Task: estimate the DFT-HSE06 result for a V_O complex with 2 N replacing 2 neighboring O, near the a-HfO₂/a-InGa₃Zn₂O₈ interface (a-InGa₃Zn₂O₈ side of interface 1, d = 0.7 Å) (remark: one site in one model; a nearby site is lower; a lower state of another sort isn't counted; a lower structure may be missing; the defect moves or rebonds away from this site; includes a wider rearrangement of the stack; not checked against measurements).
Answer: ΔE_pass vs. gas-phase N₂ and O₂ molecules, negative if exothermic, EF at the mid-gap of a-InGa₃Zn₂O₈ 5.95 eV

Q: What does HISS give for a V_O complex with 2 N replacing 2 neighboring O, near the a-Al₂O₃/a-InGaZnO₄ interface (a-InGaZnO₄ side of interface 1, d = 6.4 Å) (remark: one site in one model; the defect moves or rebonds away from this site; a lower structure may be missing; includes a wider rearrangement of the stack; an unsure charge correction; not checked against measurements)?
A: The ΔE_pass vs. gas-phase N₂ and O₂ molecules, negative if exothermic, EF at the mid-gap of a-InGaZnO₄ is 6.72 eV.

Task: estimate the DFT-r2SCAN result for an O vacancy with 2 N in place of 2 O beside it near the interface of amorphous SiO2 on amorphous InGaZnO4 (1.2 Å into the amorphous InGaZnO4 from interface 2) (remark: one site in one model; includes a wider rearrangement of the stack; a lower structure may be missing; not checked against measurements).
Answer: ΔE_pass vs. gas-phase N₂ and O₂ molecules, negative if exothermic, EF at the mid-gap of a-InGaZnO₄ 7.17 eV